Computed values

- Co3NiAs12 [R-3, No. 148]: r2SCAN elastic constant (C11) 227 GPa, elastic constant (C12) 59.8 GPa, elastic constant (C13) 64.6 GPa, elastic constant (C33) 225 GPa, elastic constant (C44) 88.9 GPa, elastic constant (C14) -9.0 GPa
- Pt2AlSi [P4mm, No. 99]: r2SCAN states at the Fermi level per eV per atom of its element (Pt 5d) 0.18, states at the Fermi level per eV per atom of its element (Al 3p) 0.35, states at the Fermi level per eV per atom of its element (Si 3p) 0.27
- RbNa2GaI4 [P2/m]: r2SCAN+rVV10 nearest neighbours (Na–I) 3.17 Å, nearest neighbours (Ga–I) 3.38 Å, nearest neighbours (Rb–I) 3.50 Å
- MnPtCuGa [F-43m, No. 216]: r2SCAN interband ε2 (0.5 eV) 30, interband ε2 (0.75 eV) 14, interband ε2 (1 eV) 8.1, interband ε2 (1.25 eV) 8.2, interband ε2 (1.5 eV) 9.2, interband ε2 (2 eV) 10
- ErPdPb [P-62m, No. 189]: r2SCAN unscreened plasma energy of free electrons 3.22 eV, least unscreened plasma energy over polarisations 1.78 eV, lowest plasmon 13.34 eV, plasmonic quality −ε1/ε2 at 633 nm 0.02, sunlight absorbed by an opaque piece 43 %, daylight through a 10 nm film 26 %
- PdRhGeO6 [P4_2nm, No. 102]: r2SCAN net moment 0.11 μB/atom
- HfFe4P2 [P42/mnm]: r2SCAN net moment 1.31 μB/atom
- Ba2Co2P2N [C2/m]: r2SCAN field gradient Vzz (Ba) 1.43 ×10²¹ V/m², field gradient's asymmetry (Ba) 0.63, quadrupole coupling size (Ba) 8.18 MHz, highest NQR line (Ba) 4.35 MHz, field gradient Vzz (Co) -4.99 ×10²¹ V/m², field gradient's asymmetry (Co) 0.52